Calculated properties

compound; symmetry; functional; energy spacing of the two uppermost valence bands [eV]
C13H18BrNO2S; P-1, triclinic; r2SCAN+rVV10; 0.02